Simulation summary

formula & space group & system & functional & remark & result \\
\hline
orthorhombic Cu3 O6 Sc1 & Cmmm & [010] axis strained uniaxially by -0.5% & optB88-vdW & - & density of states N(E) averaged over approximately EF ± 0.2 eV 0.671 states/eV per atom \\
hexagonal Fe1 Ga3 Ge2 Sc3 & P-62m & under biaxial strain of +1% in the (10-10) plane & GGA-PBEsol & - & density of states N(E) averaged over approximately EF ± 0.2 eV 0.362 states/eV per atom; strain-induced change in total energy 2.039 meV per atom; half-trace of the in-plane stress tensor (compression negative) 2.027 GPa \\
Cu3Se2 & R32 & at 8 GPa & OFR2 & - & density of states N(E) averaged over approximately EF ± 0.2 eV 0.815 states/eV per atom \\
cubic Ni2 Sb1 Zr1 & Fm-3m & - & GGA-PBEsol & - & density of states N(E) averaged over approximately EF ± 0.2 eV 0.371 states/eV per atom; ⟨vF⟩ 5.992 10⁵ m/s \\
Ti3Co5 & Cmmm & +1% uniaxial strain along [001], other dimensions held & r2SCAN meta-GGA & - & density of states N(E) averaged over approximately EF ± 0.2 eV 0.565 states/eV per atom; spin polarization around the Fermi energy 4.67 %; maximum site-projected spin moment 1.278 μ_B \\
tetragonal Cs2 F5 O1 Rb1 Ta1 & I4mm & - & r2SCAN meta-GGA & doubtful: a missing or small moment may come from starting with too little spin, or none & density of states N(E) averaged over approximately EF ± 0.2 eV 0.547 states/eV per atom \\
HfTa4W5 & P4/mmm & - & r2SCAN meta-GGA & - & density of states N(E) averaged over approximately EF ± 0.2 eV 0.885 states/eV per atom \\
hexagonal C2 In1 Nb4 Sn1 & P-6m2 & - & GAM & - & density of states N(E) averaged over approximately EF ± 0.2 eV 0.474 states/eV per atom \\
tetragonal Cu3 Ti5 & P4/mmm & - & HSE06 hybrid DFT & - & density of states N(E) averaged over approximately EF ± 0.2 eV 0.524 states/eV per atom \\
trigonal Pd3 S1 Se4 W1 & P3m1 & - & r2SCAN meta-GGA & - & density of states N(E) averaged over approximately EF ± 0.2 eV 0.543 states/eV per atom \\
hexagonal P1 Ta1 & P-6m2 & - & mBEEF & - & density of states N(E) averaged over approximately EF ± 0.2 eV 0.152 states/eV per atom; ⟨vF⟩ 3.892 10⁵ m/s; energy difference ΔE with respect to the I41md phase 5.93 meV per atom \\
tetragonal Al1 Ba4 & I4/m & - & GGA-PBEsol & - & density of states N(E) averaged over approximately EF ± 0.2 eV 0.976 states/eV per atom; arithmetic mean of the Voigt and Reuss shear moduli 8.30 GPa; VRH Young's modulus 20.19 GPa; elastic stiffness coefficient c11 17.08 GPa; elastic stiffness coefficient c12 8.14 GPa; elastic stiffness coefficient c13 7.15 GPa \\
monoclinic Br1 Cl3 O2 Os2 & C2 & - & r²SCAN+rVV10 & - & density of states N(E) averaged over approximately EF ± 0.2 eV 0.249 states/eV per atom \\
Ti5Ir4Al & P4/mmm & - & r2SCAN meta-GGA & - & density of states N(E) averaged over approximately EF ± 0.2 eV 1.030 states/eV per atom \\
monoclinic Co1 Ni2 Pd1 Si4 & Pm & under biaxial strain of +3% in the (001) plane & LAK & - & density of states N(E) averaged over approximately EF ± 0.2 eV 0.260 states/eV per atom \\
TaFe6In & P4/mmm & - & SCAN+rVV10 & - & density of states N(E) averaged over approximately EF ± 0.2 eV 0.532 states/eV per atom; spin polarization around the Fermi energy -44.63 %; maximum site-projected spin moment 2.376 μ_B \\
Rb2AgNiF6 & Fm-3m & - & PBEsol+SOC & - & density of states N(E) averaged over approximately EF ± 0.2 eV 0.152 states/eV per atom; maximum site-projected spin moment 1.044 μ_B; magnitude of the largest atomic orbital magnetic moment 0.096 μ_B \\
trigonal As2 Au2 Ba1 Pb1 & P-3m1 & under biaxial strain of -0.8% in the (11-20) plane & HSE06 hybrid DFT & - & density of states N(E) averaged over approximately EF ± 0.2 eV 0.093 states/eV per atom \\
monoclinic Cr1 Fe1 Ir2 & P2/m & - & r2SCAN meta-GGA & doubtful & density of states N(E) averaged over approximately EF ± 0.2 eV 0.793 states/eV per atom; spin polarization around the Fermi energy -5.79 %; maximum site-projected spin moment 2.719 μ_B \\
Cd4Pd2GaAl & P-6m2 & +1.2% biaxial strain in the (0001) plane & GGA-PBEsol & - & density of states N(E) averaged over approximately EF ± 0.2 eV 0.236 states/eV per atom; half-trace of the in-plane stress tensor (compression negative) 2.575 GPa \\
monoclinic As3 Mo2 & C2/m & [001] axis strained uniaxially by -2% & GGA-PBEsol & - & density of states N(E) averaged over approximately EF ± 0.2 eV 0.404 states/eV per atom; strain-induced change in total energy 4.090 meV per atom; tension-positive uniaxial stress -3.785 GPa \\
rhombohedral Al4 Ni2 Pt1 W1 & R3m & [11-20] axis strained uniaxially by +1.5% & HSE06 hybrid DFT & - & density of states N(E) averaged over approximately EF ± 0.2 eV 0.395 states/eV per atom; strain-induced change in total energy 0.734 meV per atom; tension-positive uniaxial stress 1.492 GPa \\
orthorhombic In1 Mn5 & Cmmm & - & GGA-PBEsol & - & density of states N(E) averaged over approximately EF ± 0.2 eV 1.009 states/eV per atom; spin polarization around the Fermi energy 1.48 %; maximum site-projected spin moment 3.030 μ_B \\
Ti2AlC MAX phase & P63/mmc & - & WC & - & density of states N(E) averaged over approximately EF ± 0.2 eV 0.345 states/eV per atom \\